Computed values

At the r²SCAN level, the Mg-Cu-In compound MgCu$_{2}$In (P6$_{3}$/mmc) shows a states at the Fermi level per eV per atom of its element (Cu 3d) of 0.071, a states at the Fermi level per eV per atom of its element (In 5s) of 0.060 and a states at the Fermi level per eV per atom of its element (In 5p) of 0.50.
According to r²SCAN+rVV10, La4CBiTe (Cmcm) has a states at the Fermi level per eV per atom of its element (Te 5p) of 0.058.
According to r²SCAN, LiCoAs (lithium cobalt arsenide) (P4/nmm) has a states at the Fermi level per eV per atom of its element (Co 3d) of 0.92, a states at the Fermi level per eV per atom of its element (As 4s) of 0.023 and a states at the Fermi level per eV per atom of its element (As 4p) of 0.48.
According to r²SCAN, SrAu2Si2 (I4/mmm) has a states at the Fermi level per eV per atom of its element (Sr 4d) of 0.29, a states at the Fermi level per eV per atom of its element (Au 5d) of 0.10 and a states at the Fermi level per eV per atom of its element (Si 3p) of 0.34.
At the r²SCAN level, the Ni-Cu-Al compound NiCu$_{3}$Al$_{4}$ (P4/mmm) shows a states at the Fermi level per eV per atom of its element (Ni 3d) of 0.26, a states at the Fermi level per eV per atom of its element (Cu 3d) of 0.046 and a states at the Fermi level per eV per atom of its element (Al 3p) of 0.16.
At the r²SCAN level, Sc$_{2}$Pt$_{4}$InSi (scandium platinum indium silicide) (Amm2) shows a states at the Fermi level per eV per atom of its element (Sc 3d) of 0.31, a states at the Fermi level per eV per atom of its element (Pt 5d) of 0.12, a states at the Fermi level per eV per atom of its element (In 5s) of 0.033, a states at the Fermi level per eV per atom of its element (In 5p) of 0.28 and a states at the Fermi level per eV per atom of its element (Si 3p) of 0.21.
According to r²SCAN, Ti$_{2}$Fe$_{3}$Sb$_{2}$ (titanium iron antimonide) (R3m) has a states at the Fermi level per eV per atom of its element (Ti 3d) of 0.18, a states at the Fermi level per eV per atom of its element (Fe 3d) of 0.28, a states at the Fermi level per eV per atom of its element (Sb 5s) of 0.003 and a states at the Fermi level per eV per atom of its element (Sb 5p) of 0.043.
At the r²SCAN level, Sc3As (I-4) shows a states at the Fermi level per eV per atom of its element (Sc 3d) of 0.93, a states at the Fermi level per eV per atom of its element (As 4s) of 0.011 and a states at the Fermi level per eV per atom of its element (As 4p) of 0.076.
At the r²SCAN level, FeZn2 (Cmcm) shows a states at the Fermi level per eV per atom of its element (Fe 3d) of 0.45 and a states at the Fermi level per eV per atom of its element (Zn 3d) of 0.007.
According to r²SCAN, the Y-Ir-Ga compound Y$_{6}$Ir$_{2}$Ga (Immm) has a states at the Fermi level per eV per atom of its element (Y 4d) of 0.72, a states at the Fermi level per eV per atom of its element (Ir 5d) of 0.16, a states at the Fermi level per eV per atom of its element (Ga 4s) of 0.025 and a states at the Fermi level per eV per atom of its element (Ga 4p) of 0.32.
At the r²SCAN level, La3Ag4Ga4 (Immm) shows a states at the Fermi level per eV per atom of its element (La 5d) of 1.13, a states at the Fermi level per eV per atom of its element (La 4f) of 0.11, a states at the Fermi level per eV per atom of its element (Ag 4d) of 0.083, a states at the Fermi level per eV per atom of its element (Ga 4s) of 0.029 and a states at the Fermi level per eV per atom of its element (Ga 4p) of 0.70.
At the r²SCAN level, the Sr-Pd-Zn-Ga compound Sr$_{2}$Pd$_{2}$ZnGa (Ibam) shows a states at the Fermi level per eV per atom of its element (Sr 4d) of 0.58, a states at the Fermi level per eV per atom of its element (Pd 4d) of 0.17, a states at the Fermi level per eV per atom of its element (Zn 3d) of 0.007, a states at the Fermi level per eV per atom of its element (Ga 4s) of 0.067 and a states at the Fermi level per eV per atom of its element (Ga 4p) of 0.75.
According to r²SCAN, As$_{2}$Ni$_{3}$Se$_{2}$ (C2/m) has a states at the Fermi level per eV per atom of its element (Ni 3d) of 0.62, a states at the Fermi level per eV per atom of its element (As 4s) of 0.085, a states at the Fermi level per eV per atom of its element (As 4p) of 0.37 and a states at the Fermi level per eV per atom of its element (Se 4p) of 0.48.
At the r²SCAN level, Zr$_{5}$In$_{3}$S (zirconium indium sulfide) (P6$_{3}$/mcm) shows a states at the Fermi level per eV per atom of its element (Zr 4d) of 0.88, a states at the Fermi level per eV per atom of its element (In 5s) of 0.005, a states at the Fermi level per eV per atom of its element (In 5p) of 0.16 and a states at the Fermi level per eV per atom of its element (S 3p) of 0.079.
According to r²SCAN, ordered NiRh$_{2}$Ga$_{0.5}$Al$_{0.5}$ (P4/mmm) has a states at the Fermi level per eV per atom of its element (Ni 3d) of 1.72, a states at the Fermi level per eV per atom of its element (Rh 4d) of 0.71, a states at the Fermi level per eV per atom of its element (Ga 4s) of 0.020, a states at the Fermi level per eV per atom of its element (Ga 4p) of 0.13 and a states at the Fermi level per eV per atom of its element (Al 3p) of 0.12.
At the r²SCAN level, the Hf-Ti-Ni compound Hf$_{2}$TiNi$_{2}$ (P4/mbm) shows a states at the Fermi level per eV per atom of its element (Hf 5d) of 0.75, a states at the Fermi level per eV per atom of its element (Ti 3d) of 1.69 and a states at the Fermi level per eV per atom of its element (Ni 3d) of 0.37.